SevenNet-0 (machine-learned potential) predicts that Re3Pt12Cu (P4/mmm) has a lowest optical phonon at the zone centre (negative if imaginary) of 31.15 cm⁻¹.

PBEsol gives Ta2Cu2C (R-3m) a lowest optical phonon at the zone centre (negative if imaginary) of 91.65 cm⁻¹.

SevenNet-l3i5 (machine-learned potential) predicts that Nb5Ta4Co (P4/mmm) has a lowest optical phonon at the zone centre (negative if imaginary) of 20.62 cm⁻¹.

PBEsol predicts that U2N2S (P-3m1) has a lowest optical phonon at the zone centre (negative if imaginary) of 108.0 cm⁻¹.

MACE-MPA-0 (machine-learned potential) gives Hg2Mg6S7Se (P3m1) a lowest optical phonon at the zone centre (negative if imaginary) of 19.03 cm⁻¹.

PET-MAD-S 1.6 (machine-learned potential) gives Ag2CuSbTe4 (I-4) a lowest optical phonon at the zone centre (negative if imaginary) of 20.05 cm⁻¹.

SevenNet-0 (machine-learned potential) predicts that Ag7In (Fm-3m) has a lowest optical phonon at the zone centre (negative if imaginary) of 56.93 cm⁻¹.

SevenNet-0 (machine-learned potential) predicts that MnRh2In (P4/mmm) (biaxially strained by +2% in the (001) plane) has a lowest optical phonon at the zone centre (negative if imaginary) of 113.6 cm⁻¹.

HSE06 predicts that Co2Ga2Sn (P-3m1) has a lowest optical phonon at the zone centre (negative if imaginary) of 121.3 cm⁻¹.

PET-OMat-S (machine-learned potential) gives CsMnFeO6 (P-31m) (remark: not the ground state) a lowest optical phonon at the zone centre (negative if imaginary) of 32.78 cm⁻¹.

PBEsol gives wurtzite GeC (P6_3mc) (biaxially strained by -2.25% in the (0001) plane) a lowest optical phonon at the zone centre (negative if imaginary) of 152.6 cm⁻¹, a mean electronic relative permittivity of 7.767, a long-wavelength refractive index (mean over directions) of 2.787 and a birefringence (extraordinary less ordinary index) of 0.124.

HSE06 predicts that SiGe (P-6m2) has a lowest optical phonon at the zone centre (negative if imaginary) of 68.60 cm⁻¹.

PET-OMat-S (machine-learned potential) gives Ir3Co4Ag (Cm) a lowest optical phonon at the zone centre (negative if imaginary) of 74.14 cm⁻¹.

SevenNet-0 (machine-learned potential) gives CdNiC2O6 (R-3) a lowest optical phonon at the zone centre (negative if imaginary) of 119.6 cm⁻¹.

EAM (force field) gives W3Mo4 (Fmm2) a lowest optical phonon at the zone centre (negative if imaginary) of 57.60 cm⁻¹.

PBEsol gives In2AsB2P5 (I-4m2) a lowest optical phonon at the zone centre (negative if imaginary) of -43.12 cm⁻¹.

SevenNet-l3i5 (machine-learned potential) gives NiVO4 (P2/c) a lowest optical phonon at the zone centre (negative if imaginary) of 101.5 cm⁻¹.

PBEsol predicts that CdTi2Mo (P4/mmm) has a lowest optical phonon at the zone centre (negative if imaginary) of 127.7 cm⁻¹.

rev-vdW-DF2 gives Nb2SSeTe2 (P3m1) a lowest optical phonon at the zone centre (negative if imaginary) of 18.98 cm⁻¹.

MACE-MPA-0 (machine-learned potential) gives NbGe2 (Pnma) a lowest optical phonon at the zone centre (negative if imaginary) of 93.24 cm⁻¹.

PBEsol gives CaOsCoC2 (I-4m2) a lowest optical phonon at the zone centre (negative if imaginary) of 91.00 cm⁻¹.

r2SCAN gives FeRh2Al3 (P4/mmm) a lowest optical phonon at the zone centre (negative if imaginary) of 128.7 cm⁻¹.

PET-OMAD-S (machine-learned potential) predicts that PtLi8 (I4/mmm) has a lowest optical phonon at the zone centre (negative if imaginary) of 126.8 cm⁻¹.

SevenNet-0 (machine-learned potential) predicts that LaY4LuO9 (Cm) has a lowest optical phonon at the zone centre (negative if imaginary) of 69.85 cm⁻¹.